Formula	Space group	Theory	States at the Fermi level per eV per atom of its element (Ge 4s)	States at the Fermi level per eV per atom of its element (Ge 4p)	States at the Fermi level per eV per atom of its element (As 4s)	States at the Fermi level per eV per atom of its element (As 4p)
GeAs	I4mm	r²SCAN	0.085	0.17	0.031	0.18